[r2SCAN+rVV10] H-terminated Si(110) (one H per top Si atom) with 7.2 H per nm² replaced by Cl, removal of one surface atom as SiCl4(g), surface area of 1.25 nm² per cell (remark: not checked against measurements; an upper bound): E_rem, lowest value among the sites found, any ligands sourced from the surface = 4.19 eV